Computed values

formula; symmetry; case; functional; remark; result
HfMo3N4; Cmmm, No. 65; -; DFT-LDA; -; density of states within about 0.2 eV of the Fermi energy 0.679 states/eV per atom
CdMnO2; R-3m, No. 166; (0001) plane strained biaxially by +2.25%, remaining dimensions unchanged; GGA-PBE; "not the ground state; doubtful"; "density of states within about 0.2 eV of the Fermi energy 0.149 states/eV per atom; spin polarization near EF 84.77 %"